Calculated properties

formula; symmetry; case; method; result
dinickel orthosilicate spinel; -; Pd_Ni center, 1/8 substitution; r2SCAN+rVV10; substitution energy 2.80 eV
LaAu4; I4/mmm; (001) surface, 7.2 Å film; HISS; density of states within about 0.2 eV of the Fermi level 0.349 states/eV per atom